1. amorphous SiO2 with 4.1 OH per nm², dimethylbis(methylcyclopentadienyl)hafnium adsorbed, 1.45 nm² cell, gas at 10 Pa: transition-state theory on optB88-vdW//r2SCAN+rVV10 (remark: not checked against measurements; one patch of a glass that a learned potential made; the slab has a lower form) log10 of the equilibrium fractional coverage by the intact molecule at 250 °C, ignoring reactions -1.9